Computed values

compound  case  functional  remark  lg θeq for molecular adsorption at 250 °C, with no reactions considered
amorphous SiO2 film surface with an areal OH density of 4.1/nm²  RuO4 adsorbed on a full inhibitor layer of butyltrihydroxysilane (bound by Si(nBu)(OH)3 + H* → SiC4H11O2* + H2O; 2.8 per nm²), less one molecule per cell,, 10 Pa gas pressure, 1.45 nm² cell  transition-state theory on HSE06-D3(BJ)//r2SCAN+rVV10  not checked against measurements; one patch of a glass that a learned potential made; the slab has a lower form; with estimated vibrations  -5.8
amorphous Si3N4 with 4.3 NH2 and 4.3 NH per nm²  bis(cyclopentadienyl)ruthenium adsorbed on a full inhibitor layer of acetylacetone (enol) (bound by Hacac + NH2* → C5H7O2* + NH3; 3.4 per nm²), 1.16 nm² cell, gas at 10 Pa  transition-state theory on optB88-vdW//r2SCAN+rVV10  not checked against measurements; one patch of a glass that a learned potential made; the slab has a lower form; with estimated vibrations  -5.7